Computed values

1. GaRh₂V (space group P4/mmm): AM05 DOS within ~0.2 eV of EF 0.648 states/eV per atom, mean magnitude of the group velocity on the Fermi surface 4.580 10⁵ m/s
2. ReHfSi (space group P6̄2m), cell parameters taken from TaReSi: BLYP DOS within ~0.2 eV of EF 0.256 states/eV per atom
3. Sc4AsSbBi2 (space group P2/m): HSE06 DOS within ~0.2 eV of EF 0.108 states/eV per atom
4. PdZrGe₂ (space group P4/nmm): LDA (remark: doubtful) DOS within ~0.2 eV of EF 0.523 states/eV per atom
5. Ru₃Nb₂Ca (space group P4/mmm): r2SCAN DOS within ~0.2 eV of EF 0.412 states/eV per atom, free-carrier plasma energy averaged over all directions 2.355 eV, intraband plasma energy for polarisation parallel to the basal plane 2.269 eV, intraband plasma frequency ωp (E ∥ c) 2.519 eV, mean ρ0 × λ over crystal directions 34.38 10⁻¹⁶ Ω m², in-plane ρ0 × λ (⊥ c) 36.56 10⁻¹⁶ Ω m²
6. ScVB4 (space group Immm): r2SCAN DOS within ~0.2 eV of EF 0.178 states/eV per atom, free-carrier plasma energy averaged over all directions 3.052 eV, mean ρ0 × λ over crystal directions 25.93 10⁻¹⁶ Ω m²
7. Pd₂Pt (space group Cmcm): HSE06 DOS within ~0.2 eV of EF 1.294 states/eV per atom
8. Sb₃GaN₂As₂ (space group Amm2), cell parameters taken from In₃GaN₂As₂: vdW-DF-cx DOS within ~0.2 eV of EF 0.434 states/eV per atom
9. NiZnHf (space group I4mm): HSE06 DOS within ~0.2 eV of EF 0.274 states/eV per atom, mean magnitude of the group velocity on the Fermi surface 2.233 10⁵ m/s
10. Ir₂Zr₂La (space group I4/mmm), at 3 gigapascals: r2SCAN DOS within ~0.2 eV of EF 0.688 states/eV per atom
11. Au₄ScHfMg₂Sr₂ (space group C222): PBEsol DOS within ~0.2 eV of EF 0.942 states/eV per atom
12. bcc Rb: BEEF-vdW DOS within ~0.2 eV of EF 0.908 states/eV per atom, mean magnitude of the group velocity on the Fermi surface 7.413 10⁵ m/s
13. CaInAuAl (space group Cmc21): r2SCAN+SOC DOS within ~0.2 eV of EF 0.325 states/eV per atom
14. Cd₂ZnLa₃ (space group P4/mmm): r2SCAN DOS within ~0.2 eV of EF 1.036 states/eV per atom, GH 21.53 GPa, E_VRH 56.00 GPa, c11 62.05 GPa, c12 40.47 GPa, c13 38.88 GPa
15. TaNbMoRh (space group P4mm): optB88-vdW DOS within ~0.2 eV of EF 0.772 states/eV per atom, mean magnitude of the group velocity on the Fermi surface 3.862 10⁵ m/s
16. Zr₂GeAsTe₂ (space group P4̄m2): rVV10 DOS within ~0.2 eV of EF 0.353 states/eV per atom, GH 36.16 GPa, E_VRH 92.40 GPa, c11 130.3 GPa, c12 66.37 GPa, c13 61.81 GPa